Computed values

| crystal | system | functional | remark | segregation energy from the same sort of site in bulk RuAl (negative if bound) (most stable site) [eV] |
|---|---|---|---|---|
| interstitial nitrogen in the Σ9 (221)[1-10] symmetrical tilt boundary of CsCl-structured RuAl | areal solute density 1.25 atoms/nm² | PBEsol | not checked against measurements | -0.68 |